At the DFT-r2SCAN level, an indium–hafnium defect pair (In_Ga–Hf_Ga) in β-Ga2O3 [C2/m, no. 12] (charge +1, on the Ga site with 6 O at 1.94 to 2.07 Å) (remark: such values missed their lab check, which had only other elements) shows an initial-state Ga 2p core-level binding energy shift relative to the pristine crystal for an atom 2.7 Å from the defect center of 0.48 eV, an initial-state Ga 2p core-level binding energy shift relative to the pristine crystal for an atom 2.8 Å from the defect center of 0.39 eV, an initial-state ΔEB(Ga 2p), defective minus perfect crystal, for a single atom 4.1 Å from the defect centre (lower signed value of 2 site types there) of 0.24 eV, an initial-state Ga 2p core-level shift (CLS, binding-energy scale) from pristine bulk for one atom in the shell 4.1 Å from the defect center, higher in value of the shell's 2 site classes of 0.46 eV, an initial-state Ga 2p core-level binding energy shift relative to the pristine crystal for an atom 4.2 Å from the defect center of 0.47 eV and an initial-state Ga 2p core-level binding energy shift relative to the pristine crystal for an atom 4.8 Å from the defect center of 0.44 eV.
According to DFT-r2SCAN, a beryllium–zinc defect pair (Be_i–Zn_Ga) in GaN (charge +1) (remark: such values missed their lab check, which had only other elements) has a Ga 2p binding-energy shift from the defect-free crystal in the initial-state approximation (average of 2 atoms 2.8 Å from the defect center) of 0.86 eV, a Ga 2p binding-energy shift from the defect-free crystal in the initial-state approximation (average of 2 atoms 2.9 Å from the defect center) of 0.56 eV, an initial-state Ga 2p core-level binding energy shift relative to the pristine crystal for an atom 3.2 Å from the defect center of 0.61 eV, an initial-state Ga 2p core-level binding energy shift relative to the pristine crystal for an atom 3.8 Å from the defect center of 0.61 eV, a Ga 2p binding-energy shift from the defect-free crystal in the initial-state approximation (average of 3 atoms 3.9 Å from the defect center) of 0.14 eV and an initial-state Ga 2p core-level binding energy shift relative to the pristine crystal for an atom 4.8 Å from the defect center of 0.75 eV.